## Cr1 N3 Ti1 W1 in P3m1
TM results
ΔEf: -0.83 eV atom⁻¹

## S2 Se2 Te1 Zn5 in R3m
r²SCAN results
ΔEf: -0.81 eV atom⁻¹

## Al4 Ga2 La1 Pd1 in P4/mmm
r2SCAN+SOC results
ΔEf: -0.67 eV atom⁻¹

## Hg3Al3S3I2Br in P31m
r²SCAN results
ΔEf: -0.80 eV atom⁻¹

## C4 Ca1 N4 S4 Sr1 in C2
GGA-PBEsol results
ΔEf: -0.43 eV atom⁻¹

## Ni5 Pb1 in R32
AM05 results
ΔEf: 0.14 eV atom⁻¹

## Sc3ZnAl3Si2 in P-62m
PET-OMat-S (machine-learned potential) results
ΔEf: -0.57 eV atom⁻¹

## C2 Si1 Ti1 in P-4m2
DFT-LDA results
ΔEf: -0.01 eV atom⁻¹

## B3PSb2 in P3m1
PET-OMat-S (machine-learned potential) results
ΔEf: 0.25 eV atom⁻¹

## MgZn5Se6 in Pmm2
GGA-PBEsol results
ΔEf: -0.75 eV atom⁻¹

## Ca1 Co2 Ge1 P1 in I4mm
GGA-PBEsol results
ΔEf: -0.76 eV atom⁻¹

## Au1 Cs1 Te2 Zn1 in Cmme
vdW-DF-cx results
ΔEf: -0.53 eV atom⁻¹

## Ag1 Ba1 Cd2 Ge1 in I4mm
BLYP results
remark: doubtful: it includes the strain energy of another functional's geometry
ΔEf: -0.34 eV atom⁻¹

## As1 B2 In5 Sb6 in R3m
BEEF-vdW results
remark: doubtful: it includes the strain energy of another functional's geometry
ΔEf: 0.23 eV atom⁻¹

## B2 Lu1 Ru2 in I4/mmm
GGA-PBEsol results
ΔEf: -0.44 eV atom⁻¹

## I4 Li2 Sr1 in C2/m
HSE results
remark: doubtful: it includes the strain energy of another functional's geometry
ΔEf: -1.65 eV atom⁻¹